Calculated properties

Compound, Symmetry, Case, Method, Remark, Result
"Pca21 Al:ZrO₂ (6.25% Al on the cation sublattice, 1.56% compensating V_O on the O sublattice, dopants filling adjacent (001) cation planes in sequence)", -, "stress-free, Zr30Al2O63 cell", r²SCAN, not checked against measurements, direction-averaged optical permittivity 4.90
GaN, -, "pair made of a fluorine-for-nitrogen substitution and an iron-for-gallium substitution, charge +1, spin 2, about Cs symmetry, nucleus: Ga with 4 N at 1.92 to 1.96 Å, 3.21 Å from the atom with the most spin, mean of 2 alike", DD-PBE0 on HSE06 geometries, the isotropic part lacks core polarization, isotropic hyperfine parameter a(⁶⁹Ga) 14.2 MHz; anisotropic part (A∥ − a_iso)/2 of the ⁶⁹Ga hyperfine interaction 1.19 MHz
a-InZnO (In:Zn = 1:2), -, "O atom (neighbours Zn at 1.93 Å (which has 4 O), Zn at 2.01 Å (5 O), Zn at 2.10 Å (4 O), In at 2.14 Å (5 O); 2.03 Å from the defect) at an O vacancy (charge +2; the missing O was bonded to 2 In and 2 Zn; nearest metals In at 2.4 Å, In at 2.4 Å, Zn at 2.5 Å, Zn at 2.5 Å and Zn at 2.8 Å), 1 eV broadening, energy scale calibrated to ZnO's measured peak", r²SCAN with a full core hole, such values missed their lab check; a learned potential made the glass; includes a lasting rearrangement of the glass, O K-edge absorption onset at a cross section of 0.25 Mb 531.90 eV; absorption-weighted mean photon energy ⟨E⟩ at the O K edge from 528 to 548 eV 538.18 eV; location of the 1st of 2 maxima in the O K-edge absorption cross-section 533.8 eV; O K-edge NEXAFS peak energy (2nd peak out of 2) 536.5 eV
β-Ga2O3, C2/m, "Be on Ga's site next to Ge on Ga's site, in its lowest form at each charge", r²SCAN, not checked against measurements, "ΔV_rel (q = +1, EF = EV) -8.2 Å3; trace of the relaxation volume tensor for q = +1, EF at the CBM -1.0 Å3"
a single Pt adatom on graphene under 1.5% of biaxial tension, -, -, transition-state theory on PBEsol with r²SCAN+rVV10's prefactor, the same calculation in r2SCAN+rVV10 missed its lab check on barriers, k_hop per path along the easiest direction (T = 25 °C) 5e+09 s⁻¹; k_hop per path along the easiest direction (T = 100 °C) 1.7e+10 s⁻¹; k_hop per path along the easiest direction (T = 250 °C) 6.6e+10 s⁻¹
rupture of the silicon–oxygen bond of the low-k organosilicate model compound Si(CH₃)(OH)₂-OSi(OH)₃ by the HF₂⁻ anion in an aqueous medium, -, "3 further explicit waters, etchant at 1 mol/L, associative path", LC-ωPBE-D3(BJ)/SMD//B3LYP-D4, this method missed its lab check, G(reactant complex) − G(separated reactants) at 25 °C 3.0 kJ/mol
"dangling bond on an N atom bonded to two Al and one Ga, near SiO₂/polar-Al₀.₂₅Ga₀.₇₅N interfaces", -, "0.8 Å into the Al0.25Ga0.75N from interface 2, the N face, (000-1), of Al0.25Ga0.75N against SiO2, total charge 0, reaction: N-H → bare N + H on a nearby anion", HSE, one path at one site in one model; the end is hardly a minimum; not checked against measurements, "activation energy of the reverse reaction 0.01 eV; energy difference between final and initial states, E_f − Ei 1.11 eV"
the reactant complex of the gas-phase protolysis Ta(N(CH3)2)5 + CH3OH → Ta(N(CH3)2)4(CH3O) + HN(CH3)2, -, singlet, ωB97M-V//ωB97X-D3(BJ), not checked against measurements, ΔH(298 K) relative to separated reactants -36.5 kJ/mol
amorphous In-Ga-Zn-O (In:Ga:Zn = 1:1:2), -, "O atom (bonded to 2 In and 2 Zn at 1.97 to 2.16 Å), defect-free, quenched sample 7", r²SCAN with semicore states, "such values missed their lab check; a learned potential made the glass; the sign means little, as η is near 1", ¹⁷O QCC (C_Q) -3.01 MHz
amorphous In-Ga-Zn-O (In:Ga:Zn = 1:4:1), -, "O atom (neighbours Ga at 1.81 Å (which has 4 O), Ga at 1.92 Å (6 O), Ga at 1.94 Å (5 O)), defect-free, quenched sample 4", LAK ΔSCF on r²SCAN geometries, not checked against measurements; a learned potential made the glass, O 1s core-level binding energy shift relative to the O average in the defect-free film 0.15 eV
reaction Pt(CH3)(cod)* → Pt(cod)* + CH3* on Pt(111), -, "cod: 1,5-cyclooctadiene", optB88-vdW//rev-vdW-DF2, this method puts whole depositions too far uphill, reaction energy at infinite separation of the adsorbed species -0.84 eV
α-cristobalite SiO2(101) with 4.9 single silanols per nm², -, "band of the O-H stretch of weakly hydrogen-bonded OH bonded to Si (the 2nd highest in wavenumber of 3 such; 2 modes per cell) at the reacting site after the step O-H* + HfCp2Cl2 → O-Hf(C5H5)2Cl* + HCl, 1.6 nm² cell", r²SCAN+rVV10, the product may have lower forms, "bond length averaged over the stretching bonds 0.966 Å; interatomic force constant along the bond axis, from the Cartesian Hessian 48.1 eV/Å²; H···O hydrogen bond distance 2.39 Å"
Ge, -, "substitutional sodium, charge -3, Na relaxed off the site, like an interstitial beside a vacancy, no free-carrier scattering", HSE06 (partly with r²SCAN force constants) + T-matrix and Boltzmann transport, "the same calculation in r2SCAN missed its lab check on dopants that give free carriers; from a small supercell, whose images affect the defect strongly; rough, as an atom is too loosely held to be harmonic", defect density required to reduce the lattice thermal conductivity by 10% at 300 K 3.5e+18 cm⁻³; defect density required to reduce the lattice thermal conductivity by 50% at 300 K 5.5e+19 cm⁻³
β-Si₃N₄(0001) covered with NH₂ (6.0 nm⁻²) and NH (6.0 nm⁻²), -, "band of the symmetric Mo-F stretch of F bonded to Mo (mixed with the motion of the slab's own bonds; one mode per cell) at the reacting site after the step N-H* + MoF6 → N-MoF5* + HF, 1.5 nm² cell", r²SCAN+rVV10, "other bonds also changed, which the equation doesn't show; the product may have lower forms", "bond length averaged over the stretching bonds 1.897 Å; interatomic force constant along the bond axis, from the Cartesian Hessian 17.8 eV/Å²"
"a-Si₂N₂O (1.7 NH₂ nm⁻², 3.4 OH nm⁻², 3.4 NH nm⁻²)", -, "etch step (*N)(*O)2Si(OH) + H2O(g) + H2O(g) → (*O)2Si(OH)2 + *NH + H2O(g) (H2O breaking the Si-N back bond, with a second H2O as the proton's relay), at the Si that starts bonded to O at 1.62, O at 1.63, O at 1.63 and N at 1.71 Å, whose 1.71 Å bond breaks, 1.18 nm² cell", RPBE//r²SCAN+rVV10, "not checked against measurements; one patch of a glass that a learned potential made; one site of one small amorphous model; the surface is metastable, as it has a lower form", co-adsorption energy of the two reactant molecules (negative if bound) -0.51 eV; overall reaction energy at the best site identified (reactants and products both separated) 0.44 eV
single W-for-Ti substitution 0.8 Å under the mixed Si–Ti termination of TiSi(210), -, axes b < c < a, BEEF-vdW on rescaled rev-vdW-DF2 geometries, the same calculation in rev-vdW-DF2 missed its lab check on pure metals, substitution energy of W for Ti relative to bulk W and bulk Ti 1.11 eV; segregation energy relative to the equivalent site 5.1 Å below the surface (negative if this site is favored) -0.19 eV